First-principles data

| Formula | Space group | System | Functional | Remark | Result |
|---|---|---|---|---|---|
| INT3 of Zr-O bond cleavage in the Zr(OH)3-OZr(OH)3 cluster model of ZrO2 by H3PO4 in aqueous solution | - | 1 further explicit water, etchant at 1 mol/L, a path on which the metal first binds the new group; at this point: with the bond whole and a new group other than water on the metal | ωB97M-V/SMD//B3LYP-D4 | - | Wiberg bond order (WBO) of the zirconium–oxygen bond to the leaving group 0.57; central Zr atomic charge (IAO) 1.80 e; IAO charge q(O) of the leaving atom -0.80 e |
| amorphous 1:2:1 indium-gallium-zinc oxide | - | Zn atom (bonded to 5 O; 3.64 Å from the defect) at an O vacancy with one H 3.9 Å away (charge -1; as H on metal; the missing O was bonded to 1 In and 2 Ga; the metals nearest to the vacant site are In at 1.4 Å, Ga at 1.7 Å, Zn at 2.2 Å, Ga at 2.8 Å and Zn at 3.6 Å) | HSE06 on r2SCAN geometries | such values missed their lab check; a learned potential made the glass; metals trap two of the electrons, and in HSE06 such forms are almost never as stable as charge +1 | ⁶⁷Zn quadrupole coupling constant (C_Q) -24.1 MHz |
| anatase titanium dioxide | #141 | yttrium-yttrium pair (YTi–YTi), charge -1, spin 1/2, about C1 symmetry, nucleus: O with 2 Ti at 2.05 to 2.25 Å and 1 Y at 2.37 Å, with the most spin | r2SCAN on HSE06 geometries | - | nuclear quadrupole coupling constant of ¹⁷O -14.1 MHz; ∫(ρ↑ − ρ↓) dV over the atom's Voronoi cell 0.858 electrons |
| a-HfO2/a-InGaZnO4 stack | - | Ga vacancy with added 2 H (charge -1; 4.0 Å into the amorphous InGaZnO4 from the interface; nearest its centre are In at 0.4 Å, O at 2.0 Å and O at 2.1 Å) in a stack | PBEsol on HSE06 geometries | atoms' shifts narrowly missed their lab check; one small model of the interface; includes a wider rearrangement of the stack; the passivant doesn't stay bonded at the defect | defect-induced chemical shift of the oxygen 1s binding energy (initial state, one atom, higher-valued of 2 environments at 5.4 Å from the defect centre) -0.04 eV |